When a neutral Ge-on-Co antisite in CoNbGe2 (space group P4/nmm) (32-atom cell, from the pure elements) is calculated with DFT (r2SCAN), the E_f is 1.09 eV.